First-principles data

Y4Ru3Ni, thin (100)-oriented layer, about 7 Å thick ({110} on the underlying cubic axes), with Pt for the outermost Ni / GGA-PBEsol / electron work function: 3.91 eV
orthorhombic GaAlBAs3(100) slab in Imm2, #44, 5.6 Å film / HSE (remark: doubtful) / electron work function: 5.14 eV